DFT results

orthorhombic MgZn3Sn2O8 (space group Imm2, no. 44)
functional: LDA
theoretical largest energy gap near the Fermi level: 1.030 eV
theoretical HOMO-LUMO energy gap ΔEHL: 1.030 eV

Ti3In3Al2 (space group P-62m), (10-10) surface, 19.2 Å film
functional: MS0
theoretical band gap: 0.00 eV

monoclinic InAlTe3(010) surface (space group P2_1/c, no. 14), film thickness 12.2 Å
functional: mBEEF
E_vac − E_CBM: 4.75 eV

cubic Bi2Pd (space group Pa-3, no. 205)
functional: SCAN
DOS near EF (about ±0.4 eV): 0.431 states/eV per atom

trigonal MgZn2P2(11-20) surface (space group P-3m1, no. 164), film thickness 5.9 Å
functional: PBEsol
E_vac − E_CBM: 4.35 eV

monoclinic Hf5MnSb2 (space group C2/c, no. 15), neutral Mn_Sb, 32-atom simulation cell
functional: PBEsol+DMFT
largest screened d-shell local moment in the paramagnetic phase: 0.669 Bohr magnetons
largest equal-time local magnetic moment of any d shell: 2.139 Bohr magnetons

tetragonal YSc2Ir3(110) surface (space group P4/mmm, no. 123), film thickness 4.6 Å
functional: PBEsol
remark: doubtful
DOS near EF (about ±0.2 eV): 0.376 states/eV per atom

B2 W0.5Mo0.5, Ta_W, 1 out of 16
functional: PBEsol
substitution energy: -0.63 eV

monoclinic CdHg2S2Se (space group C2, no. 5), Sb_Se, 1 out of 4
functional: rVV10
theoretical largest energy gap near the Fermi level: 0.217 eV
theoretical HOMO-LUMO energy gap ΔEHL: 0.000 eV

monoclinic ordered GaP0.5As0.5 (space group P2_1/m, no. 11)
functional: HSE06
shortest interatomic distance d_min: 2.321 Å

tetragonal Sc4Ru3Si (space group P4/mmm, no. 123)
functional: r²SCAN
enthalpy of formation: -0.67 eV per atom

triclinic CdHg7S3Te5 (space group P1, no. 1), neutral V_S (site 2 of 3), 32-atom host supercell, chemical potentials taken from the elemental phases
functional: r²SCAN
ΔEf: 0.96 eV